Simulation summary

[DFT-r2SCAN] Ge2SbS3 (space group P-1, #2), Te_Sb defect, 1 of 6 replaced: density of states N(E) averaged over approximately E_F ± 0.4 eV = 0.173 states/eV per atom
[optB86b-vdW] Sn5S6 (space group C2/m, #12) (remark: doubtful: the gap is so narrow that the bands may be inverted): conduction-band effective mass = 0.53 m₀
[PBEsol+U+SOC] Gd2AgZn (space group P4/mmm, #123): density of states N(E) averaged over approximately E_F ± 0.2 eV = 0.716 states/eV per atom, max. atomic spin moment m_s = 6.987 μB, largest orbital moment magnitude on any atom = 0.007 μB
[DFT-r2SCAN] Mg4S2SeTe (space group P4mm): V/N = 21 Å³/atom
[DFT-HSE06] Fr5RbH2Cl4 (space group Cm, #8), dopant pair: middle: computed largest eigenvalue gap in the neighborhood of the Fermi level = 3.666 eV, computed E_gap (HOMO-LUMO) = 3.666 eV
[DFT-HSE06] YCo2P2 (space group P-3m1, #164), Bi_P defect, 1 of 12 replaced: density of states N(E) averaged over approximately E_F ± 0.4 eV = 0.423 states/eV per atom
[DFT-PBEsol] Nb2W2Ge3Si5 (space group Pmm2, #25), Sb_Ge defect (site 2 of 3), 1 of 6 replaced: density of states N(E) averaged over approximately E_F ± 0.4 eV = 0.277 states/eV per atom
[DFT-PBEsol] LiC2HO2(010) surface (space group P-1, #2), thickness t = 9.4 Å: conduction band minimum below the vacuum level = 3.3 eV